Simulation summary

DD-r2SCANH with spin-orbit coupling run on Cu₂ZnSiTeSe₃ (Cm) finished: excess of the least direct gap over the band gap by DD-r2SCANH = 0.00 eV
DD-r2SCANH with spin-orbit coupling run on RbNaPbO₃ (C2/c) finished: excess of the least direct gap over the band gap by DD-r2SCANH = 0.00 eV